First-principles data

According to r²SCAN+SOC, intermetallic TiNb₂(101) surface [I4/mmm] (thickness t = 12.4 Å) has a work function of 3.53 eV. According to vdW-DF2, the (010) surface of FeCoSi (iron cobalt silicide) [Pnma] (thickness t = 3.7 Å) has a work function of 5.01 eV. According to r²SCAN, a (100)-oriented film of intermetallic LaIrSn₃ (roughly 10 angstroms thick, using the ordered phase's crystallographic axes, outermost tin atoms replaced by cadmium) has a work function of 3.76 eV. According to r²SCAN, intermetallic Mg₂Sc₂Cu(110) surface [I4/mmm] (thickness t = 4.6 Å) has a work function of 3.42 eV. At the N12 level, intermetallic Ti₃Mo₂(0001) surface [R-3m] (thickness t = 13.7 Å) shows a work function of 3.34 eV. At the HISS level, intermetallic LaY₄Al₂(10-11) surface [R-3m] (thickness t = 9.0 Å) shows a work function of 2.70 eV. At the HISS level, intermetallic NbRuNiAl(110) surface [F-43m] (thickness t = 6.4 Å) shows a work function of 4.37 eV. At the r²SCAN level, CuO₂Br(11-20) surface [R-3m] (thickness t = 7.9 Å) (remark: doubtful) shows a work function of 5.93 eV. According to r²SCAN, intermetallic VPt(110) surface [P4/mmm] (thickness t = 5.7 Å) has a work function of 4.77 eV. According to HSE, intermetallic YScIr(010) surface [Pnma] (thickness t = 12.7 Å) has a work function of 3.22 eV. According to r²SCAN, intermetallic MgScGa(10-10) surface [P6₃/mmc] (thickness t = 16.4 Å) has a work function of 3.84 eV. At the r²SCAN+rVV10 level, intermetallic Mn₂Fe₃Pt₂Ni₃(110) surface [P4mm] (thickness t = 5.5 Å) (remark: not the ground state) shows a work function of 4.71 eV.